First-principles data

SnSi2Ge3 (space group Pmn21)
functional: PET-OMAD-S (machine-learned potential)
bulk modulus: 65 GPa

Ti3Co3Si2Ge (space group P-6)
functional: PET-OMat-S (machine-learned potential)
bulk modulus: 173 GPa